Calculated properties

1. reaction Ru(cyclo[CH2CHCHCHCHCH])(PhEt)* → Ru(PhEt)* + cyclo[CH2CHCHCHCHCH]* on Ru(10-11), PhEt: ethylbenzene: rev-vdW-DF2 (remark: the saddle is mainly another motion than the bond's breaking) Ru-C distance in the transition state (breaking bond) 2.39 Å, magnitude of the transition state's imaginary frequency (rigid slab) 89 cm-1, net Bader charge on the adsorbate in the transition state -0.77 e, zero-point correction to the forward barrier -0.05 eV
2. dissociation of adsorbed Ru(CO)4 into adsorbed Ru(CO)3 and CO on the Al-terminated RuAl(100) surface precovered with 14.9 aluminum atoms per nm², 1.07 nm² cell: rev-vdW-DF2 (remark: the layer is metastable) Ru-C distance in the transition state (breaking bond) 2.96 Å, magnitude of the transition state's imaginary frequency (rigid slab) 38 cm-1, net Bader charge on the adsorbate in the transition state -4.06 e, zero-point correction to the forward barrier -0.02 eV